Computed values

| formula | space group | system | theory | static relative permittivity |
|---|---|---|---|---|
| monoclinic Sr4Se2BrCl3 | No. 8 | on the lattice of Sr4Te2BrCl3 | r²SCAN | 11.2 |